The (H<sub>i</sub> + Sc<sub>Hf</sub>) complex in ferroelectric orthorhombic HfO<sub>2</sub> (charge -1, spin 1/2, about C1 symmetry, nucleus: Hf with 7 O at 2.04 to 2.26 Å, 2.6 Å from the atom with the most spin) was studied in HSE06 (remark: this charge is never the stable one; the electron may be partly the host's own), where its net spin on the atom (in its Voronoi cell) equals 0.190 electrons, its net s spin on the atom (in its PAW sphere) equals 0.002 electrons, its net p spin on the atom (in its PAW sphere) equals 0.005 electrons and its net d spin on the atom (in its PAW sphere) equals 0.172 electrons. Within r2SCAN+rVV10 on rev-vdW-DF2 geometries, an ordered monolayer of the carboxylic acid C11H5F17O2 (R-COOH → RCOO* + ½ H2, R = 1H,1H,2H,2H-perfluorodecyl) on bare WC(0001), ending in W (Γ = 3.42 molecules nm⁻², 1/cell) (remark: this kind of calculation missed its lab check; such changes were mostly too negative; a carboxylate has bent over, and binds through its carbon too) is found to have a change in work function on coating of 0.23 eV. Within r2SCAN+rVV10, the band of the O-H stretch of weakly hydrogen-bonded OH bonded to Hf and Si (one mode per cell) at the reacting site after the step Si-O-H* + HfCl4 → Si-O-HfCl3* + HCl (earlier: SiCl4 binds at O-H and loses Cl as HCl, then H2O replaces the grafted group's Cl with OH, releasing HCl (three times)) on α-cristobalite SiO2(101) with 4.9 single silanols per nm² (1.6 nm² cell) (remark: not checked against measurements; the product may have lower forms) is found to have an infrared intensity (per cell, field normal to the surface) of 2.4 km/mol. the pre-reactive complex for the silylation reaction YCl<sub>3</sub> + SiHCl<sub>3</sub> → Y(SiCl<sub>3</sub>)Cl<sub>2</sub> + HCl in the gas phase (spin multiplicity 1) was studied in ωB97M-V//ωB97X-D3(BJ) (remark: not checked against measurements), where its enthalpy at 298 K relative to the separated reactants equals -59.3 kJ/mol.